We ran RPBE on the (112) surface plane of tetragonal NiZnAl4 (space group I41/amd) and found that its hydrogen adsorption energy calculated with the RPBE functional is -0.23 eV, its nitrogen adsorption energy calculated with the RPBE functional is -0.33 eV and its hydrogen adsorption energy minus nitrogen adsorption energy calculated with the RPBE functional is 0.10 eV.
When the (100) surface plane of tetragonal La4Bi2Te (space group I-42d) is calculated with r2SCAN meta-GGA, the γ_surf is 0.75 J m-2.
When Ir3Ge2 (space group Cmcm) is calculated with r2SCAN meta-GGA, the square root of the Fermi-surface average of v_F² is 5.04 10⁵ m/s, the unscreened plasma frequency along a is 5.47 eV, the intraband plasma frequency for b-axis polarisation is 2.35 eV and the plasma frequency along the c axis is 2.06 eV.
When K2TiS3 (space group C2/c) is calculated with r2SCAN meta-GGA, the formation energy per atom is -1.60 eV per atom.
When CaNiBN (space group P4/nmm) is calculated with DFT (PBEsol), the V/N is 11.4 Å³/atom.
We ran r2SCAN meta-GGA on hexagonal Hf4GaN2 (space group P63/mmc) and found that its modulus of elasticity in shear is 111 GPa and its elastic modulus (E) is 276 GPa.
When tetragonal ordered Cd0.5Zn0.5Te (space group I-42d) is calculated with r2SCAN meta-GGA, the B0 is 45 GPa.
When orthorhombic BaZr2O5 (space group Pnma) is calculated with HSE06 hybrid DFT, the HSE06 Fermi surface complexity factor for electrons is 2.1, the HSE06 electron effective mass along the lightest direction is 1.35 mₑ, the HSE06 electron effective mass along the heaviest direction is 6.18 mₑ, the HSE06 minimum direct CB1–CB2 splitting near the CBM is 0.00 eV, the assured electron complexity factor (HSE06) is 2.1 and the assured conduction-band density of states effective mass at the HSE06 level is 3.89 mₑ.